Calculated properties

r²SCAN with a full core hole predicts that an O atom (neighbours Ga at 1.86 Å (which has 5 O), Ga at 1.88 Å (4 O), Ga at 2.01 Å (4 O); 2.1 Å from the defect) at an O vacancy (charge +2; the missing O was bonded to 3 Ga; nearest metals Ga at 1.9 Å, Ga at 2.2 Å, Ga at 2.9 Å, Ga at 3.0 Å and Ga at 3.2 Å) in amorphous-phase Ga2O3 (1 eV smearing, energy calibration from the experimental ZnO peak position) (remark: such values missed their lab check; a learned potential made the glass; includes a lasting rearrangement of the glass) has a peak energy of the O K-edge absorption (5th of 5 peaks) of 542.8 eV.
LAK with a full core hole on r²SCAN geometries gives an O atom (neighbours Ga at 1.77 Å (which has 4 O), Ga at 1.78 Å (4 O); 2.84 Å from the defect) at an O vacancy (charge +2; the missing O was bonded to 3 Ga; nearest metals Ga at 2.2 Å, Ga at 2.4 Å, Ga at 2.5 Å, Ga at 2.5 Å and Ga at 2.8 Å) in a-Ga-Zn-O (cation ratio Ga:Zn = 5:1) (1 eV smearing, energy calibration from the experimental ZnO peak position) (remark: such values missed their lab check; a learned potential made the glass; includes a lasting rearrangement of the glass) a peak energy of the O K-edge absorption (5th of 5 peaks) of 545.5 eV.
r²SCAN with a full core hole predicts that an O atom (neighbours In at 2.05 Å (which has 6 O), In at 2.10 Å (5 O), In at 2.10 Å (5 O); 2.07 Å from the defect) at an O vacancy (charge +2; the missing O was bonded to 3 In; nearest metals In at 1.8 Å, In at 2.4 Å, In at 2.5 Å, In at 3.2 Å and In at 3.3 Å) in non-crystalline In–Ga–Zn oxide with [In]:[Ga]:[Zn] = 10:1:1 (1 eV smearing, energy calibration from the experimental ZnO peak position) (remark: such values missed their lab check; a learned potential made the glass) has a peak energy of the O K-edge absorption (5th of 6 peaks) of 542.5 eV and a peak energy of the O K-edge absorption (6th of 6 peaks) of 545.9 eV.
r²SCAN with a full core hole gives an O atom (neighbours Zn at 2.04 Å (which has 5 O), In at 2.08 Å (5 O), In at 2.14 Å (6 O), Zn at 2.22 Å (5 O)) in amorphous In-Zn oxide (In:Zn = 2:1) (defect-free, quenched sample 1, 1 eV broadening, energy scale calibrated to ZnO's measured peak) (remark: such values missed their lab check; a learned potential made the glass) a peak energy of the O K-edge absorption (5th of 5 peaks) of 544.6 eV.
LAK with a full core hole on r²SCAN geometries gives an O atom (neighbours Ga at 1.91 Å (which has 4 O), Zn at 2.00 Å (4 O), Zn at 2.11 Å (4 O), In at 2.17 Å (4 O)) in non-crystalline In–Ga–Zn oxide with [In]:[Ga]:[Zn] = 2:1:3 (non-defective cell, melt-quench realization 3, spectrum broadened by 1 eV, photon energies calibrated using the experimental ZnO peak) (remark: such values missed their lab check; a learned potential made the glass) a peak energy of the O K-edge absorption (5th of 5 peaks) of 547.1 eV.